At the DFT-PBEsol level, a F monomer on Pd(111) shows a nearest-neighbour distance to Pd at the saddle point for the most facile hop of 2.23 Å, a vertical distance above the clean surface's outermost atom at the saddle of the minimum-barrier hop of 1.60 Å, a q_Bader(TS), lowest-barrier hop of -0.59 e and a magnitude of the adatom's Hirshfeld spin moment at the transition state of the lowest-barrier hop of 0.00 μ_B.